DFT results

amorphous InGaZnO4, O atom (neighbours Zn at 1.98 Å (which has 4 O), In at 2.08 Å (5 O), In at 2.13 Å (4 O), Ga at 2.32 Å (4 O); 2.23 Å from the defect) at an O vacancy (charge 0; the missing O was bonded to 1 In, 2 Ga and 1 Zn; nearest metals Ga at 1.5 Å, Ga at 1.7 Å, Zn at 2.2 Å, In at 2.4 Å and Ga at 3.5 Å) by HSE06 ΔSCF on r²SCAN geometries (remark: not checked against measurements; a learned potential made the glass) => O 1s core-level shift (CLS) from the mean O binding energy in the pristine film 0.11 eV